formula; space group; theory; heat of formation [eV per atom]
PtSi2; Cmce; rev-vdW-DF2; -0.41